First-principles data

* gaseous SiF4, name: silicon tetrafluoride: B2GP-PLYP-D3(BJ)//ωB97X-D3(BJ) (remark: not checked against measurements; the ion is at best metastable) vertical detachment energy of the anion 2.24 eV
* gaseous pyrazine: PBE0-D3(BJ)//ωB97X-D3(BJ) (remark: not checked against measurements; more diffuse functions might bind the anion more; the ion is at best metastable) vertical detachment energy of the anion 0.17 eV
* gaseous CuCl(NMe3), name: chloro(trimethylamine)copper: ωB97M-V//ωB97X-D3(BJ) (remark: not checked against measurements; the ion is at best metastable) vertical detachment energy of the anion 0.59 eV
* gaseous PdCpF, name: (cyclopentadienyl)fluoropalladium: r2SCAN-D4//ωB97X-D3(BJ) (remark: not checked against measurements) vertical detachment energy of the anion 2.34 eV
* gaseous RhHCl2, name: dichlorohydridorhodium: CCSD(T)//ωB97X-D3(BJ) (remark: not checked against measurements) vertical detachment energy of the anion 3.72 eV
* gaseous LaCl, name: lanthanum monochloride: B2GP-PLYP-D3(BJ)//ωB97X-D3(BJ) (remark: not checked against measurements; spin-contaminated) vertical detachment energy of the anion 0.94 eV
* gaseous 2-C4F8, name: (E)-octafluoro-2-butene: r2SCAN-D4//ωB97X-D3(BJ) (remark: not checked against measurements; the ion is twisted about the double bond) vertical detachment energy of the anion 2.57 eV
* gaseous Ge2H4, name: digermene: CCSD(T)//ωB97X-D3(BJ) (remark: not checked against measurements; spin-contaminated) vertical detachment energy of the anion 1.84 eV
* gaseous Ni(NH3), name: amminenickel: ωB97M-V//ωB97X-D3(BJ) (remark: not checked against measurements; an electronic state is unsure) VDE of the anionic complex of weakly interacting fragments 1.15 eV
* gaseous Zr(MeCp), name: (methylcyclopentadienyl)zirconium: B2GP-PLYP-D3(BJ)//ωB97X-D3(BJ) (remark: not checked against measurements; an electronic state is unsure) vertical detachment energy of the anion 0.79 eV
* gaseous WF3, name: tungsten trifluoride: ωB97M-V//ωB97X-D3(BJ) (remark: not checked against measurements) vertical detachment energy of the anion 1.33 eV
* gaseous Sc(SH), name: (sulfanyl)scandium: B2GP-PLYP-D3(BJ)//ωB97X-D3(BJ) (remark: not checked against measurements) vertical detachment energy of the anion 1.14 eV
* gaseous RuOCl, name: chlorooxoruthenium: ωB97M-V//ωB97X-D3(BJ) (remark: not checked against measurements) vertical detachment energy of the anion 3.06 eV
* gaseous Mo(PH3), name: (phosphine)molybdenum: ωB97M-V//ωB97X-D3(BJ) (remark: not checked against measurements; the ion is at best metastable) vertical detachment energy of the anion 0.42 eV
* gaseous CF3CH=CHCF3, name: (E)-1,1,1,4,4,4-hexafluoro-2-butene: PBE0-D3(BJ)//ωB97X-D3(BJ) (remark: not checked against measurements) vertical detachment energy of the anion 1.36 eV
* gaseous 1,3,5-C6H3F3, name: 1,3,5-trifluorobenzene: PBE0-D3(BJ)//ωB97X-D3(BJ) (remark: not checked against measurements; the ion is at best metastable) vertical detachment energy of the anion 0.58 eV
* gaseous BF(OH2), name: aquafluoroboron: ωB97M-V//ωB97X-D3(BJ) (remark: not checked against measurements) VDE of the anionic complex of weakly interacting fragments 1.30 eV
* gaseous TaHF, name: fluorohydridotantalum: r2SCAN-D4//ωB97X-D3(BJ) (remark: not checked against measurements) vertical detachment energy of the anion 1.00 eV
* gaseous C2HF3, name: trifluoroethylene: CCSD(T)//ωB97X-D3(BJ) (remark: not checked against measurements; the ion is at best metastable) vertical detachment energy of the anion 0.86 eV
* gaseous NiF2, name: nickel difluoride: ωB97M-V//ωB97X-D3(BJ) (remark: not checked against measurements; an electronic state is unsure) vertical detachment energy of the anion 2.42 eV
* gaseous AlMe(OH2), name: aqua(methyl)aluminium: ωB97M-V//ωB97X-D3(BJ) (remark: not checked against measurements; more diffuse functions might bind the anion more; the ion is at best metastable) VDE of the anionic complex of weakly interacting fragments 0.18 eV
* gaseous TaOCl, name: chlorooxotantalum: r2SCAN-D4//ωB97X-D3(BJ) (remark: not checked against measurements) vertical detachment energy of the anion 1.84 eV
* gaseous MoCp(NO), name: (cyclopentadienyl)(nitrosyl)molybdenum: r2SCAN-D4//ωB97X-D3(BJ) (remark: not checked against measurements) vertical detachment energy of the anion 1.71 eV
* gaseous CoI(CO)3, name: tricarbonyliodocobalt: ωB97M-V//ωB97X-D3(BJ) (remark: not checked against measurements; probably a little low, as the bonds to iodine come out too short) vertical detachment energy of the anion 2.51 eV
* gaseous W(NH2)2, name: diamidotungsten: B2GP-PLYP-D3(BJ)//ωB97X-D3(BJ) (remark: not checked against measurements) vertical detachment energy of the anion 0.79 eV
* gaseous AlMe3(PH3), name: trimethyl(phosphine)aluminium: r2SCAN-D4//ωB97X-D3(BJ) (remark: not checked against measurements; the ion is at best metastable) vertical detachment energy of the anion 1.25 eV
* gaseous CHFClI, name: chlorofluoroiodomethane: ωB97M-V//ωB97X-D3(BJ) (remark: not checked against measurements; spin-contaminated; not a one-electron transition, so may not be a spectrum's first strong band) VDE of the anionic complex of weakly interacting fragments 3.36 eV
* gaseous RuO3, name: ruthenium trioxide: ωB97M-V//ωB97X-D3(BJ) (remark: not checked against measurements; unsure, as CCSD(T) disagrees; the double hybrid and the other functionals disagree) vertical detachment energy of the anion 3.37 eV
* gaseous AlF3(OMe2), name: (dimethyl ether)trifluoroaluminium: PBE0-D3(BJ)//ωB97X-D3(BJ) (remark: not checked against measurements; the ion is at best metastable) VDE of the anionic complex of weakly interacting fragments 2.52 eV
* gaseous OsF4, name: osmium tetrafluoride: PBE0-D3(BJ)//ωB97X-D3(BJ) (remark: not checked against measurements) vertical detachment energy of the anion 4.01 eV
* gaseous 2-C5F8, name: octafluoro-2-pentyne: r2SCAN-D4//ωB97X-D3(BJ) (remark: not checked against measurements) vertical detachment energy of the anion 2.58 eV
* gaseous Ni(CO)2(NMe3), name: dicarbonyl(trimethylamine)nickel: ωB97M-V//ωB97X-D3(BJ) (remark: not checked against measurements; the double hybrid and the other functionals disagree; more diffuse functions might bind the anion more; the ion is at best metastable) vertical detachment energy of the anion 0.02 eV